Simulation summary

When Mg3Pt3In (R-3m) is calculated with r²SCAN, the calculated band gap is 0.00 eV.

When Hf2VFe3 (R-3m) is calculated with r²SCAN, the reflectance (450 nm) is 55 %, the reflectance (550 nm) is 60 %, the reflectance (633 nm) is 60 % and the reflectance (650 nm) is 60 %.

When VRu5Ga4 (P4/mmm) is calculated with r²SCAN, the shear modulus is 111 GPa, the Young's modulus is 288 GPa, the Poisson ratio is 0.30, the density is 10.3 g/cm³, the hydrostatic bulk modulus is 237 GPa and the universal anisotropy index is 0.06.

When HfMnRhPt (I-4m2) is calculated with r²SCAN (remark: elastically unstable), the elastic constant (C11) is 310 GPa, the elastic constant (C12) is 120 GPa, the elastic constant (C13) is 135 GPa, the elastic constant (C33) is 279 GPa, the elastic constant (C44) is 75.6 GPa and the elastic constant (C66) is -9.3 GPa.